Simulation summary

Compound & Symmetry & System & Functional & Remark & Result \\
\hline
S4 Se4 Sn3 Ta1 & P2/m, #10 & neutral vacant S site (next to 3 Sn), 24-atom cell & r²SCAN+D3(BJ) & - & average outward displacement of the defect's nearest neighbors 0.014 Å; largest host-atom relaxation distance 0.377 Å \\
C5 V2 Zr3 & R-3m, #166 & neutral vacant Zr site (site 1 of 2), 40-atom cell & r²SCAN & - & average outward displacement of the defect's nearest neighbors 0.064 Å; largest host-atom relaxation distance 0.160 Å \\
Ba1 Ca1 Te3 Zn1 & Cmcm, #63 & neutral vacant Ba site, 36-atom cell & r²SCAN & - & average outward displacement of the defect's nearest neighbors 0.027 Å; largest host-atom relaxation distance 0.122 Å \\
Ag1 Br6 Cs2 Lu1 & Fm-3m, #225 & neutral vacant Cs site, 30-atom cell & r²SCAN & - & average outward displacement of the defect's nearest neighbors 0.081 Å; largest host-atom relaxation distance 0.164 Å \\
Ba4 Ni1 & Fdd2, #43 & neutral vacant Ni site, 30-atom cell & r²SCAN & - & average outward displacement of the defect's nearest neighbors 0.142 Å; largest host-atom relaxation distance 0.185 Å \\
ordered Ta$_7$W$_{0.5}$Mo$_{0.5}$ & P4/mmm, #123 & neutral W-on-Ta antisite defect (site 4 of 5), 32-atom cell & r²SCAN & - & average outward displacement of the defect's nearest neighbors -0.041 Å; largest host-atom relaxation distance 0.042 Å \\
K1 P1 Pb1 & P6$_3$mc, #186 & neutral vacant Pb site, 24-atom cell & r²SCAN & - & average outward displacement of the defect's nearest neighbors 0.012 Å; largest host-atom relaxation distance 0.114 Å \\
ordered Sn$_{0.1875}$Ge$_{0.4375}$Si$_{0.375}$ & R3m, #160 & neutral Si-on-Ge antisite defect (site 4 of 7), 48-atom cell & r²SCAN & - & average outward displacement of the defect's nearest neighbors -0.042 Å; largest host-atom relaxation distance 0.043 Å \\
ordered In$_{0.2}$Ga$_{0.2}$Al$_{0.6}$N & Cm, #8 & neutral vacant Al site (site 3 of 3), 30-atom cell & r²SCAN & - & average outward displacement of the defect's nearest neighbors 0.257 Å; largest host-atom relaxation distance 0.269 Å \\
SnSi4C2Ge3 & Cm & neutral C-on-Si antisite (next to 1 C), 30-atom cell & r²SCAN & doubtful: the result may have an error that comes from the set-up or the analysis & average outward displacement of the defect's nearest neighbors -0.467 Å \\
ordered Sn$_{0.5}$Ge$_{0.5}$SSe & P3m1, #156 & neutral Se-on-Ge antisite defect, 24-atom cell & r²SCAN+D3(BJ) & - & average outward displacement of the defect's nearest neighbors 0.087 Å; largest host-atom relaxation distance 0.107 Å \\
Hf2 S3 Se3 Ta1 & P3m1, #156 & neutral S-on-Hf antisite defect (site 1 of 2), 36-atom cell & r²SCAN+D3(BJ) & - & average outward displacement of the defect's nearest neighbors -0.006 Å; largest host-atom relaxation distance 0.185 Å \\
MgGd3AlS7 & P63 & neutral Gd vacancy, 24-atom cell & GGA-PBEsol & - & average outward displacement of the defect's nearest neighbors 0.113 Å; largest host-atom relaxation distance 0.348 Å \\
AgCuIn2Sn2S8 & Imm2 & neutral Sn-on-S antisite (next to 1 Cu, 1 In and 2 Sn), 28-atom cell & GGA-PBEsol & - & average outward displacement of the defect's nearest neighbors 0.236 Å; largest host-atom relaxation distance 0.735 Å \\
Mg1 O4 Si1 Zn1 & Pmc2$_1$, #26 & neutral Zn-on-Mg antisite defect, 28-atom cell & r²SCAN & - & average outward displacement of the defect's nearest neighbors 0.024 Å; largest host-atom relaxation distance 0.065 Å \\
Al2 Co9 Nb1 & P4/mmm, #123 & neutral vacant Al site, 48-atom cell & GGA-PBEsol & - & average outward displacement of the defect's nearest neighbors -0.086 Å; largest host-atom relaxation distance 0.117 Å \\